Calculated properties

LAK run on V_O in an m-HfO₂(010) stack with Mo(110) electrodes on both sides and 5.6 excess O/nm², monoclinic HfO₂ region, 9.9 Å away from the last atomic plane of the electrode at interface 2, bonded to 3×Hf, 9.4×10¹³ cm⁻² (remark: one site in one model; not checked against measurements) finished: formation energy at the electrode's Fermi level (against O2 molecules) = 6.77 eV, scavenging energy to move this site's O into the electrode (negative if favourable) (between the electrode's inner atoms) = 6.11 eV, energy to move this site's O to the nearer interface (negative if favourable) = 2.97 eV
DFT-HSE06 run on C on O's site in a stack of amorphous HfO2 between TiN(001) electrodes with 5.2 more O per nm², in the electrode's outer plane at interface 1, at a site bonded to 1 Hf + 1 Ti, 8.6×10¹³ per cm² (remark: one site in one model; the defect moves or rebonds away from this site; includes a wider rearrangement of the stack; not checked against measurements) finished: formation energy at the electrode's Fermi level (against graphite and O2 molecules) = 5.60 eV
DFT-r2SCAN run on H interstitial in a Ti₃AlC(001)/amorphous HfO₂/Ti₃AlC(001) stack, in the electrode, 4.0 Å from interface 1, 7.2×10¹³ cm⁻² (remark: one site in one model; not checked against measurements) finished: formation energy at the electrode's Fermi level (against H2 molecules) = -0.04 eV
LAK run on V_O in an m-HfO₂(010) stack with W(110) electrodes on both sides and 5.6 excess O/nm², monoclinic HfO₂ region, 9.0 Å away from the last atomic plane of the electrode at interface 1, bonded to 3×Hf, 9.4×10¹³ cm⁻² (remark: one site in one model; not checked against measurements) finished: formation energy at the electrode's Fermi level (against O2 molecules) = 6.77 eV, scavenging energy to move this site's O into the electrode (negative if favourable) (between the electrode's inner atoms) = 7.42 eV, energy to move this site's O to the nearer interface (negative if favourable) = 2.85 eV
DFT-PBEsol run on O substituting for N in a stack of amorphous HfO₂ sandwiched between TaN(001) electrodes, interface 1, electrode-side interfacial plane, coordination 1 Hf + 5 Ta, 8.0×10^13 cm^-2 (remark: one site in one model; not checked against measurements) finished: formation energy at the electrode's Fermi level (against O2 molecules and N2 molecules) = -0.83 eV
LAK run on substitutional N at the O site in orthorhombic Hf₀.₅Zr₀.₅O₂ between TiN(111) electrodes with an excess of 5.6 O per nm², 1.5 angstrom from the electrode's outer atomic plane at interface no. 1, bonding partners 2 Hf and 3 Ti, 6.3×10¹³ per square centimetre (remark: one site in one model; not checked against measurements) finished: formation energy at the electrode's Fermi level (against N2 molecules and O2 molecules) = 1.61 eV